First-principles data

Formula	Space group	Case	Functional	Result
TiSi3O8	C2	-	DFT (PBEsol)	calculated density 2.087 g/cm3; mean NN distance 1.637 Å; lattice constant a 7.377 Å; b 7.575 Å; c-axis length 7.407 Å; interaxial angle β in the conventional cell 90.00 deg
TeMoO6	-	sheet, +3% biaxial strain in its plane	DFT (PBE)	average DOS within approximately ±0.2 eV of the Fermi level 0.307 states/eV per atom; energy relative to the unstrained structure 11.29 meV atom⁻¹; mean normal membrane stress (tension positive) 2.438 N/m
Na2Mg2CS	P4mm	-	SevenNet-l3i5 (machine-learned potential)	lowest zone-center optical phonon frequency (negative if imaginary) 25.98 1/cm
ScInN2	R-3m	-	DFT (PBE)	atomic volume 12.3 Å³ per atom
NiAs-type MgS	-	-	GW (G₀W₀@PBE)	computed energy band gap 4.89 eV
Ti4AlGeC2	No. 187	-	AM05	average DOS within approximately ±0.2 eV of the Fermi level 0.386 states/eV per atom
BaMgS2	No. 166	-	revPBE	harmonic mean of the directional hole effective masses 0.495 m_0
SrCaRu2O6	No. 121	+1.2% biaxial strain in the (001) plane	DFT (PBE)	net magnetic moment μ 0.37 Bohr magnetons per atom